RPBE//rev-vdW-DF2 run on the reaction Ti(N(CH3)2)2* + H* → Ti(N(CH3)2)* + HN(CH3)2* on Si-terminated C54-TiSi2(111) (remark: this method puts whole depositions too far uphill) finished: reaction energy (each species adsorbed separately) = -0.23 eV
ωB97X-D3(BJ) run on gaseous IrH(CO)3⁻, doublet, anion of: tricarbonylhydridoiridium finished: Ir-H distance = 1.662 Å, shortest Ir-C distance (center to ligand) = 1.894 Å, longest Ir-C distance (center to ligand) = 1.901 Å, smallest C-Ir-C angle = 97 degrees, largest C-Ir-C angle = 167 degrees, smallest C-Ir-H angle = 83 degrees
r2SCAN+rVV10 run on amorphous SiO2 with 4.1 OH per nm², reaction O-H* + HfCpCl3 → O-Hf(C5H5)Cl2* + HCl (HfCpCl3 = trichloro(cyclopentadienyl)hafnium) at a full inhibitor layer of acetic acid (bound by AcOH + OH* → C2H3O2* + H2O; 3.4 per nm²), 1.45 nm² cell (remark: an unconfirmed saddle; one patch of a glass that a learned potential made; the slab has a lower form) finished: reacting H-Cl distance at the transition state = 1.31 Å, reacting Hf-O distance at the transition state = 2.17 Å, reacting O-H distance at the transition state = 2.01 Å, reacting Hf-Cl distance at the transition state = 2.80 Å
harmonic transition-state theory on optB88-vdW//rev-vdW-DF2 run on the reaction CNH2* → NH2* + C* on Mo(321) (remark: the same calculation in rev-vdW-DF2 missed its lab check on barriers) finished: log10 of the forward rate constant in s⁻¹ (200 °C) = 5.3, log10 of the forward rate constant in s⁻¹ (300 °C) = 6.7, log10 of the forward rate constant in s⁻¹ (400 °C) = 7.8, log10 of the backward rate constant in s⁻¹ (300 °C, per site at unit coverages) = -4.0
LAK on r2SCAN geometries run on 4H polytype of SiC (P6₃mc) with gallium substituted for 2.78% of its silicon atoms (1.3×10²¹ dopants per cm³), neutral dopant in a periodic supercell, hexagonal site with 4 C neighbors, undoped r2SCAN lattice parameters, 3m site symmetry, without SOC (remark: the same calculation in HSE06 missed its lab check; another form is close in energy, and other methods may prefer it) finished: computed change in the band gap on doping (between the host-like band edges) = -0.078 eV
ωB97M-V/SMD//B3LYP-D4 run on the aqueous oxidation of the Si-Si bond of SiH(SiH3)2-SiH3 (a cluster model of silicon) by H2O2 with HCl, 3 further explicit waters, etchant at 1 mol/L, its parts already together, one-step oxidation (remark: this method missed its lab check) finished: gas-phase electronic part of the Gibbs energy barrier at 25 °C = 71.2 kJ/mol, continuum solvation part of the Gibbs energy barrier at 25 °C = 21.3 kJ/mol, zero-point part of the Gibbs energy barrier at 25 °C = -2.5 kJ/mol, thermal enthalpy part of the Gibbs energy barrier at 25 °C = 1.1 kJ/mol, entropic (-TΔS) part of the Gibbs energy barrier at 25 °C = 51.9 kJ/mol
PBEsol ΔSCF on r2SCAN+rVV10 geometries run on RuAl(110) (clean surface), F atom (bonded to Al and 2 Ru of the surface) of reacted NF3 (split into N (on Al and Ru) and 3 × F (on Al and Ru)), surface coverage 1.00 nm⁻² (remark: its lab check passed, but had no case like this; other products may be lower) finished: core-level F 1s binding energy (from the Fermi level, calibrated to one measured line) = 684.40 eV
LAK on r2SCAN geometries run on amorphous InGaZnO4, Ga atom (bonded to 4 O; 3.42 Å from the defect) at an O vacancy holding one H (charge -1; as H on metal; the missing O was bonded to 1 In and 3 Zn; nearest metals In at 1.4 Å, Zn at 2.2 Å, Zn at 2.4 Å, Zn at 3.0 Å and In at 3.2 Å) (remark: such values missed their lab check; a learned potential made the glass; metals trap two of the electrons, and in HSE06 such forms are almost never as stable as charge +1; includes a lasting rearrangement of the glass) finished: quadrupole coupling C_Q of ⁷¹Ga = 9.5 MHz